rhombohedral LaY3O6 (space group R3), +2.4% biaxial (0001) strain at constant perpendicular cell length | GGA-PBEsol | conduction-band effective mass 0.52 m0
monoclinic Sn3GeSi2N8 (space group Pm) | r²SCAN | conduction-band effective mass 0.26 m0